Compound  Symmetry  Method  E_form [eV per atom]
monoclinic AgBiSn2Te4  No. 10  r2SCAN+rVV10  -0.2
La6Ge2TeSe3  C2/m  r2SCAN+rVV10  -1.8
monoclinic B2Ni3Pt2  No. 12  r2SCAN  -0.2
monoclinic ClLi20P3S23Si3  No. 6  r2SCAN  -1.2
orthorhombic CuGe2Pd8  No. 71  r2SCAN  -0.3
tetragonal AgLa4Pd  No. 124  r2SCAN  -0.3
tetragonal CoHf2Rh  No. 123  r2SCAN  -0.6
GdWB4  Pbam  r2SCAN  -0.6
CoCrTe6  R-3  r2SCAN  -0.1
MnNi5  P-62m  r2SCAN  -0.1
VNi2Ir8  C2/m  r2SCAN  -0.2
orthorhombic CuGa6Ru5  No. 71  r2SCAN  -0.3
orthorhombic Fe2PtRh  No. 65  r2SCAN  -0.3
rhombohedral Dy3Rb3S8U  No. 166  r2SCAN+rVV10  -2.1
tetragonal Al5CoNi4  No. 123  r2SCAN  -0.6
orthorhombic Cu3Ni  No. 47  r2SCAN  0.0
orthorhombic N4NbY3  No. 65  r2SCAN  -1.7
monoclinic CaO6PV  No. 14  r2SCAN  -2.8
tetragonal PtRu4Y5  No. 123  r2SCAN  -0.5
monoclinic AgSe  No. 15  r2SCAN  -0.1
orthorhombic MgRb2Sn  No. 63  r2SCAN  -0.2
hexagonal O9Si3SrZr  No. 188  r2SCAN  -3.3
LuNiZn4  P-6m2  r2SCAN  -0.3
tetragonal AuNbPdTi  No. 99  r2SCAN  -0.4